DFT results

We ran r²SCAN+rVV10 on YOBr (P4/nmm) and found that its average volume per atom is 20.1 A^3/atom.
When CH5N7O3 (C2/c) is calculated with r²SCAN+rVV10, the average volume per atom is 9.1 A^3/atom.
We ran r²SCAN+U on NiPd2O2(SeO4) (C2/c) and found that its average volume per atom is 11.3 A^3/atom.
When La2ScSb3 (C2/m) is calculated with r²SCAN+rVV10, the average volume per atom is 31.5 A^3/atom.
When V2Ni3Rh3 (Pmmm) is calculated with r2SCAN, the average volume per atom is 12.3 A^3/atom.
We ran r2SCAN on La2Ni2GeSi (P-6m2) and found that its average volume per atom is 20.9 A^3/atom.
We ran r2SCAN on TiCo3Ga2 (P-3m1) and found that its average volume per atom is 12.1 A^3/atom.
When La3SbSe2 (Immm) is calculated with r²SCAN+rVV10, the average volume per atom is 30.4 A^3/atom.
We ran r²SCAN+U on KSrPuCl6 (P-31c) and found that its average volume per atom is 34.1 A^3/atom.
When Ba2Au4GaSn3 (P-4m2) is calculated with r2SCAN, the average volume per atom is 25.6 A^3/atom.
We ran r2SCAN on Mg4AuSn (R-3m) and found that its average volume per atom is 23.8 A^3/atom.
We ran r2SCAN on La3Ni2Cu9 (Immm) and found that its average volume per atom is 16.5 A^3/atom.
We ran r²SCAN+rVV10 on Rb2SiSe4 (C2/m) and found that its average volume per atom is 32.0 A^3/atom.
We ran r2SCAN on Sr3In3Al (C2/m) and found that its average volume per atom is 32.4 A^3/atom.
When SrCa3Pt (Cmmm) is calculated with r2SCAN, the average volume per atom is 35.3 A^3/atom.
We ran r2SCAN on ErPaN2Se (I4mm) and found that its average volume per atom is 18.1 A^3/atom.